Calculated properties

r2SCAN meta-GGA run on TaCu₂RbTe₄ in Pma2 finished: K_0 = 16 GPa
Boltzmann equation in PET-MAD, on a structure that the potential relaxed and DFT didn't run on La3YW4B16 in Pm, temperature: 300 finished: mean LTC at room temperature (phonon Boltzmann equation, machine-learned force field) = 30.46 W/m-K, lattice thermal conductivity along the most conductive direction at room temperature from the Boltzmann transport equation with a machine-learned potential = 36.56 W/m-K, κ_L along the lowest-κ direction at room temperature (MLIP, BTE) = 25.14 W/m-K, ratio of maximum to minimum directional lattice thermal conductivity at room temperature from the Boltzmann transport equation with a machine learning interatomic potential = 1.45, mean phonon thermal conductivity κ_ph at room temperature for isotopically pure material (Boltzmann transport, machine-learned force field) = 31.34 W/m-K, MLIP-BTE average phonon linewidth normalized by frequency at room temperature = 0.47 %
r2SCAN meta-GGA run on (110)-oriented Pd₆HfY surface in Fm3̄m finished: surface energy = 1.8 J/m^2
r2SCAN meta-GGA run on cubic tin monophosphide finished: shear modulus = 49 GPa, modulus of elasticity = 124 GPa